First-principles data

With MS-PBEl, we obtain for a (11-20)-oriented surface of rubidium tungsten chloride (RbWCl6) in R-3m (film thickness 14.2 Å) (remark: doubtful: it includes the strain energy of another functional's geometry) a surface formation energy of -0.02 J/m^2.

With r2SCAN, we obtain for the (100) surface of Ti4Co in I4/m (10.5 Å film) a surface formation energy of 2.19 J/m^2.

With r2SCAN, we obtain for a (1 0 1)-oriented surface of intermetallic TaPd in P4/mmm (film thickness 11.5 Å) a surface formation energy of 2.30 J/m^2.

Calculations on a (10-10)-oriented surface of gold cobalt sulfide (AuCoS2) in R-3m (film thickness 5.7 Å) with PBEsol yield a surface formation energy of 1.06 J/m^2.

Calculations on a (11-20)-oriented surface of lanthanum aluminum silicide (LaAlSi2) in P-3m1 (film thickness 4.2 Å) with HISS+SOC (remark: doubtful: it includes the strain energy of another functional's geometry) yield a surface formation energy of 1.05 J/m^2.

Calculations on a (1 0 0)-oriented surface of cobalt titanium silicide (CoTi2Si2) in P4/mbm (film thickness 8.8 Å) with HSE06 (remark: doubtful: it includes the strain energy of another functional's geometry) yield a surface formation energy of 2.55 J/m^2.

With PET-OMat-S (machine-learned potential), we obtain for a (11-20)-oriented surface of strontium nickel copper phosphide (Sr2NiCuP2) in P-6m2 (film thickness 9.9 Å) a surface formation energy of 0.91 J/m^2.

Calculations on a (1 0 0)-oriented surface of intermetallic LaPt2Zn2 in I4/mmm (film thickness 8.0 Å) with HSE06 (remark: doubtful: it includes the strain energy of another functional's geometry) yield a surface formation energy of 1.22 J/m^2.

With HISS, we obtain for a (0 1 0)-oriented surface of zirconium titanium nitride (Zr2TiN2) in C2/m (film thickness 6.9 Å) (remark: doubtful: it includes the strain energy of another functional's geometry) a surface formation energy of 1.78 J/m^2.

Calculations on a (1 0 0)-oriented surface of ordered In0.5Al0.5S in I4/mcm (film thickness 3.9 Å) with PET-MAD-S 1.6 (machine-learned potential) yield a surface formation energy of 0.31 J/m^2.

With MACE-MPA-0 (machine-learned potential), we obtain for a (10-10)-oriented surface of yttrium platinum aluminum germanide (Y3PtAl3Ge2) in P-62m (film thickness 18.0 Å) a surface formation energy of 1.12 J/m^2.

Calculations on a (1 0 0)-oriented surface of rubidium lithium fluoride (RbLi2F3) in I4/mmm (film thickness 5.8 Å) with r2SCAN yield a surface formation energy of 0.48 J/m^2.

Calculations on the (100) surface of Pd2Te2SeS in P21 (12.2 Å film) with r2SCAN (remark: doubtful: it includes the strain energy of another functional's geometry) yield a surface formation energy of 0.35 J/m^2.

With vdW-DF2, we obtain for a (10-10)-oriented surface of titanium lead oxide (Ti6Pb2O) in P-3m1 (film thickness 10.3 Å) (remark: doubtful: it includes the strain energy of another functional's geometry) a surface formation energy of 0.88 J/m^2.

With HSE06, we obtain for a (0 0 1)-oriented surface of cesium zinc bromide (CsZnBr3) in C2/m (film thickness 11.6 Å) a surface formation energy of 0.05 J/m^2.

With SevenNet-l3i5 (machine-learned potential), we obtain for the (100) surface of Sc4Ga2O in I4/mmm (6.3 Å film) a surface formation energy of 1.01 J/m^2.

With PET-OMat-S (machine-learned potential), we obtain for a (10-10)-oriented surface of intermetallic Ta2NiAl3 in P6_3/mmc (film thickness 13.2 Å) a surface formation energy of 2.06 J/m^2.

Calculations on a (0 0 1)-oriented surface of intermetallic Fe2Pt2Ni5 in C2/m (film thickness 12.5 Å) with r2SCAN yield a surface formation energy of 1.70 J/m^2.

Calculations on a (11-20)-oriented surface of intermetallic LaPd2Ga in R-3m (film thickness 6.6 Å) with HSE06 (remark: doubtful: it includes the strain energy of another functional's geometry) yield a surface formation energy of 1.13 J/m^2.

With SevenNet-0 (machine-learned potential), we obtain for the (110) surface of Y2IrIn in P4/mmm (4.9 Å film) a surface formation energy of 0.87 J/m^2.

Calculations on a (1 0 0)-oriented surface of indium gallium aluminum phosphide (InGa2Al3P6) in C2 (film thickness 5.9 Å) with PET-OMAD-S (machine-learned potential) yield a surface formation energy of 0.95 J/m^2.

With r²SCAN+D3(BJ)+SOC, we obtain for a (1 1 0)-oriented surface of intermetallic V2MoAu in P4/mmm (film thickness 4.4 Å) a surface formation energy of 2.51 J/m^2.

With r2SCAN, we obtain for a (11-20)-oriented surface of Zn2Cd2S3Se in R3m (film thickness 10.0 Å) a surface formation energy of 0.42 J/m^2.

Calculations on a (1 1 0)-oriented surface of intermetallic WMn2Al in Fm-3m (film thickness 8.3 Å) with SevenNet-0 (machine-learned potential) yield a surface formation energy of 2.31 J/m^2.